Computed values

1. tetragonal NbP (niobium monophosphide) (I4$_1$md, tetragonal), -1% [110] uniaxial strain: DFT-PBEsol total energy per atom referenced to zero strain 1.951 meV per atom, applied uniaxial stress (σ > 0 for tension) -3.825 GPa
2. Ba2SnPbO6 (Fm-3m), +1% biaxial strain in the (001) plane: PET-MAD-S 1.6+D3(BJ) (machine-learned potential) total energy per atom referenced to zero strain 2.701 meV per atom, mean in-plane stress (negative in compression) 2.853 GPa
3. orthorhombic PtCo$_3$Fe$_2$ (Cmmm, orthorhombic), +0.8% equibiaxial strain in (100): EAM (force field) total energy per atom referenced to zero strain 1.727 meV per atom, mean in-plane stress (negative in compression) 2.964 GPa
4. beta-molybdenum digermanide, ε$_{biax}$ = +1% in the (001) plane, all other strains zero: CHGNet 0.3.0 (machine-learned potential) total energy per atom referenced to zero strain 2.675 meV per atom, mean in-plane stress (negative in compression) 2.680 GPa
5. monoclinic ordered Sn$_{0.375}$Si$_{0.125}$Ge$_{0.5}$ (Cm, monoclinic), -0.5% equibiaxial strain in (001): DFT-PBE total energy per atom referenced to zero strain 0.498 meV per atom, mean in-plane stress (negative in compression) -0.495 GPa
6. tetragonal ordered PbSe$_{0.25}$S$_{0.25}$Te$_{0.5}$ (P4/mmm, tetragonal), sheared by +3% between the [001] and [110] axes: WC total energy per atom referenced to zero strain 1.326 meV per atom, shear stress component 0.447 GPa
7. orthorhombic CuBaF$_4$ (Cmc2$_1$, orthorhombic), uniaxially strained by +2% along [100], zero transverse strain: PET-OMat-S (machine-learned potential) total energy per atom referenced to zero strain 1.284 meV per atom, applied uniaxial stress (σ > 0 for tension) 1.302 GPa
8. wurtzite ZnS (P63mc), -1.2% biaxial strain in the (11-20) plane: revPBE total energy per atom referenced to zero strain 2.752 meV per atom
9. monoclinic AgAu$_3$Pd$_4$ (C2/m, monoclinic), -1.5% equibiaxial strain in (100): EAM (force field) total energy per atom referenced to zero strain 3.391 meV per atom, mean in-plane stress (negative in compression) -2.351 GPa
10. tetragonal BiMg$_{14}$LiO$_{16}$ (P4/mmm, tetragonal), +1% equibiaxial strain in (001): PET-OMat-S (machine-learned potential) total energy per atom referenced to zero strain 1.684 meV per atom, mean in-plane stress (negative in compression) 2.560 GPa
11. Ge5Si3 (P3m1), +1% uniaxial strain along [11-20]: DFT-PBE total energy per atom referenced to zero strain 0.936 meV per atom, applied uniaxial stress (σ > 0 for tension) 1.327 GPa
12. MgZnSn2O6 (R3), +1% biaxial strain in the (11-20) plane: rigid-ion Morse (force field) total energy per atom referenced to zero strain 1.798 meV per atom, mean in-plane stress (negative in compression) 2.477 GPa
13. orthorhombic ordered Si$_{0.5}$Ge$_{0.5}$ (Pmm2, orthorhombic), -1.5% equibiaxial strain in (001): PET-MAD-S 1.6 (machine-learned potential) total energy per atom referenced to zero strain 4.070 meV per atom, mean in-plane stress (negative in compression) -2.069 GPa
14. InP (indium monophosphide), +2% equibiaxial strain in (001): PET-OMat-S+D3(BJ) (machine-learned potential) total energy per atom referenced to zero strain 4.900 meV per atom, mean in-plane stress (negative in compression) 1.541 GPa
15. tetragonal NiPtHf$_2$Ge$_2$ (P-4m2, tetragonal), +2% equibiaxial strain in (001): DFT-PBE (remark: doubtful) total energy per atom referenced to zero strain 9.080 meV per atom
16. zinc-blende copper monochloride, +1.5% [110] uniaxial strain: GFN1-xTB (tight binding) total energy per atom referenced to zero strain 0.552 meV per atom, applied uniaxial stress (σ > 0 for tension) 0.576 GPa
17. ZrTiSi2 (Pmn21), -2% uniaxial strain along [001]: PET-MAD-S 1.6 (machine-learned potential) total energy per atom referenced to zero strain 5.427 meV per atom, applied uniaxial stress (σ > 0 for tension) -5.349 GPa
18. AlN (aluminium nitride), -0.75% equibiaxial strain in (0001): DFT-PBEsol total energy per atom referenced to zero strain 1.684 meV per atom, mean in-plane stress (negative in compression) -3.485 GPa
19. trigonal Sr$_3$MgNb$_2$O$_9$ (strontium magnesium niobate) (P-3m1, trigonal), -0.5% [11-20] uniaxial strain: SCAN (remark: doubtful: it includes the strain energy of another functional's geometry) total energy per atom referenced to zero strain -0.116 meV per atom
20. MnFeNi2 (Pmmm), +1.12% shear strain between [001] and [010]: SevenNet-l3i5 (machine-learned potential) total energy per atom referenced to zero strain 0.533 meV per atom, shear stress component 1.356 GPa
21. tetragonal ordered Mg$_{0.75}$Cd$_{0.125}$Zn$_{0.125}$O (P4/mmm, tetragonal), +2% [001] uniaxial strain: SevenNet-l3i5 (machine-learned potential) total energy per atom referenced to zero strain 2.241 meV per atom, applied uniaxial stress (σ > 0 for tension) 3.350 GPa
22. Cd4HgSe2Te3 (Imm2), -1% biaxial strain in the (100) plane: DFT-PBE total energy per atom referenced to zero strain 1.274 meV per atom, mean in-plane stress (negative in compression) -0.611 GPa
23. hexagonal VHf$_7$ (P-6m2, hexagonal), -2% equibiaxial strain in (0001): PET-OMAD-S (machine-learned potential) total energy per atom referenced to zero strain 8.246 meV per atom, mean in-plane stress (negative in compression) -3.209 GPa
24. MgZn3O4 (P-4m2), +4.5% uniaxial strain along [110]: PBE+D3(BJ) (remark: doubtful: it includes the strain energy of another functional's geometry) total energy per atom referenced to zero strain 3.134 meV per atom
25. trigonal ordered Sn$_{0.5}$Ge$_{0.25}$Si$_{0.25}$ (P3m1, trigonal), ε$_{biax}$ = +1.5% in the (0001) plane, all other strains zero: DFT (LDA) total energy per atom referenced to zero strain 5.675 meV per atom, mean in-plane stress (negative in compression) 2.184 GPa
26. cubic SnSe$_2$O$_6$ (Pa-3, cubic), uniaxially strained by +1.5% along [001], zero transverse strain: DFT-PBEsol total energy per atom referenced to zero strain 0.368 meV per atom, applied uniaxial stress (σ > 0 for tension) 0.695 GPa
27. B1 rubidium chloride, ε$_{biax}$ = +3% in the (001) plane, all other strains zero: DFT-PBEsol total energy per atom referenced to zero strain 7.035 meV per atom, mean in-plane stress (negative in compression) 1.059 GPa
28. tetragonal ordered Cu$_3$Ta$_{0.5}$Nb$_{0.5}$Te$_4$ (P-42m, tetragonal), -0.8% equibiaxial strain in (110): PET-MAD-S 1.6 (machine-learned potential) total energy per atom referenced to zero strain 0.640 meV per atom, mean in-plane stress (negative in compression) -0.508 GPa
29. δ-WN (P-6m2), +2.4% uniaxial strain along [1-100]: DFT (LDA) (remark: doubtful) total energy per atom referenced to zero strain 9.850 meV per atom
30. La3ReO8 (Cmcm), +3.38% shear strain between [010] and [100]: DFT-PBEsol total energy per atom referenced to zero strain 3.599 meV per atom, shear stress component 2.470 GPa
31. VWSe4, sheet, +2% biaxial strain in its plane: MACE-MPA-0 (machine-learned potential) total energy per atom referenced to zero strain 7.909 meV per atom, mean in-plane 2D stress (positive = tensile) 1.836 N/m
32. rhombohedral ordered Mg$_{0.5}$Zn$_{0.5}$O (R-3m, rhombohedral), +1.2% equibiaxial strain in (0001): rigid-ion Morse (force field) total energy per atom referenced to zero strain 2.991 meV per atom, mean in-plane stress (negative in compression) 4.213 GPa